monoclinic P (P2/m, no. 10), [010] axis strained uniaxially by -0.5%
functional: HSE06+D3(BJ)
calculated band gap: 0.00 eV
measured: unstrained P (black, Cmce): band gap 0.34 eV (298 K, thermal gap)